First-principles data

At the VASP (PBE+U) level, Be-doped Al$_{12}$Ga$_{24}$N$_{36}$ shows a defect level position above E$_{v}$ of 0.6933 eV, a peak temperature in deep level transient spectroscopy of 272 K, a luminescence energy E$_{lum}$ of 2.21 eV and a radiative electron capture rate constant of 0.210 10⁻¹³ cm³/s.